Within DFT-PBEsol, WMoN2 in P-3m1 is found to have an average DOS within approximately ±0.2 eV of the Fermi level of 0.434 states/eV per atom, a mean magnitude of the group velocity on the Fermi surface of 7.478 10⁵ m/s, a Voigt–Reuss–Hill shear modulus of 249.4 GPa, a polycrystalline Young's modulus (Hill) of 618.6 GPa, a second-order elastic constant C11 of 649.8 GPa and a second-order elastic constant C12 of 243.5 GPa.
Within RPBE, the (110) face of body-centered cubic W (13.4 Å thick film) is found to have an average DOS within approximately ±0.2 eV of the Fermi level of 0.606 states/eV per atom.
The (110) face of Ni2GeSi in Pmm2, No. 25 (6.9 Å thick film) was studied in DFT-PBEsol, where its average DOS within approximately ±0.2 eV of the Fermi level equals 0.368 states/eV per atom.
Within PBE+D3, In in P6_3/mmc, No. 194 is found to have an average DOS within approximately ±0.2 eV of the Fermi level of 0.482 states/eV per atom and a mean magnitude of the group velocity on the Fermi surface of 12.89 10⁵ m/s.
The (100) face of WAs2 in C2/m, No. 12 (4.0 Å thick film) was studied in DFT-PBE, where its average DOS within approximately ±0.2 eV of the Fermi level equals 0.615 states/eV per atom.
Within DFT-PBE, the (010) face of ZrTa4C5 in Immm, No. 71 (6.8 Å thick film) is found to have an average DOS within approximately ±0.2 eV of the Fermi level of 0.345 states/eV per atom.
Within DFT-PBE, the (111) face of L12 Pd3Fe (11.2 Å thick film) is found to have an average DOS within approximately ±0.2 eV of the Fermi level of 0.960 states/eV per atom, a spin polarization around the Fermi energy of -52.82 % and a highest spin magnetic moment among all atomic sites of 3.301 Bohr magnetons.
A (001)-oriented film of MgO (~10 Å thick, outermost Mg replaced by Ni) was studied in optB86b-vdW, where its average DOS within approximately ±0.2 eV of the Fermi level equals 0.278 states/eV per atom, its spin polarization around the Fermi energy equals -57.62 % and its highest spin magnetic moment among all atomic sites equals 1.343 Bohr magnetons.
Within DFT (LDA), a sheet of TaS2 in R-3m (4 layers) is found to have an average DOS within approximately ±0.2 eV of the Fermi level of 0.535 states/eV per atom.
Within DFT (LDA), a (100)-oriented film of Pt2GeSi (film thickness ~7 Å, plane indexed on the ordered lattice, Pb replacing the outermost Ge atoms) is found to have an average DOS within approximately ±0.2 eV of the Fermi level of 0.411 states/eV per atom.
An ultrathin sheet of WTe2 in Pmn2_1, No. 31 (3-layer stack) was studied in r2SCAN+rVV10, where its average DOS within approximately ±0.2 eV of the Fermi level equals 0.145 states/eV per atom.
Within DFT-PBE, the (101) face of AgO in P4_2/mmc, No. 131 (5.6 Å thick film) is found to have an average DOS within approximately ±0.2 eV of the Fermi level of 0.468 states/eV per atom.
The (010) face of FeB-type HfSi in Pnma, No. 62 (3.8 Å thick film) was studied in DFT-PBE, where its average DOS within approximately ±0.2 eV of the Fermi level equals 0.620 states/eV per atom.
Within DFT (LDA), the (11-20) face of CoPt in R-3m, No. 166 (5.3 Å thick film) is found to have an average DOS within approximately ±0.2 eV of the Fermi level of 1.339 states/eV per atom, a spin polarization around the Fermi energy of -68.02 % and a highest spin magnetic moment among all atomic sites of 1.957 Bohr magnetons.
The (100) face of CoPtGeSi in Pmn2_1, No. 31 (8.7 Å thick film) was studied in DFT-r2SCAN, where its average DOS within approximately ±0.2 eV of the Fermi level equals 0.519 states/eV per atom.
Within WC, Al2MnCu in P4/mmm, No. 123 is found to have an average DOS within approximately ±0.2 eV of the Fermi level of 0.404 states/eV per atom, a mean magnitude of the group velocity on the Fermi surface of 4.488 10⁵ m/s, a spin polarization around the Fermi energy of -3.37 % and a highest spin magnetic moment among all atomic sites of 2.222 Bohr magnetons.
Within DFT-PBEsol, the (010) face of PtNiSi2 in Pmc2_1, No. 26 (11.6 Å thick film) is found to have an average DOS within approximately ±0.2 eV of the Fermi level of 0.488 states/eV per atom.
The (11-20) face of trigonal BaSi2 in P-3m1, No. 164 (10.2 Å thick film) was studied in RPBE, where its average DOS within approximately ±0.2 eV of the Fermi level equals 0.305 states/eV per atom.
The (100) face of TiCd in P4/nmm, No. 129 (8.6 Å thick film) was studied in PW91, where its average DOS within approximately ±0.2 eV of the Fermi level equals 1.073 states/eV per atom.
A sheet of TiSTe in P3m1 (4 layers) was studied in DFT (LDA) (remark: doubtful), where its average DOS within approximately ±0.2 eV of the Fermi level equals 0.398 states/eV per atom.
Within DFT-PBEsol, the (11-20) face of AuCuSn2 in P-6m2, No. 187 (4.2 Å thick film) (remark: doubtful) is found to have an average DOS within approximately ±0.2 eV of the Fermi level of 0.413 states/eV per atom.
The (001) face of MoRuNi in C2/m, No. 12 (12.0 Å thick film) was studied in WC, where its average DOS within approximately ±0.2 eV of the Fermi level equals 1.110 states/eV per atom.
fcc Cu was studied in LDA (VWN), where its average DOS within approximately ±0.2 eV of the Fermi level equals 0.295 states/eV per atom and its mean magnitude of the group velocity on the Fermi surface equals 11.00 10⁵ m/s.
Within DFT-PBEsol, rhombohedral Bi (remark: doubtful) is found to have an average DOS within approximately ±0.2 eV of the Fermi level of 0.080 states/eV per atom.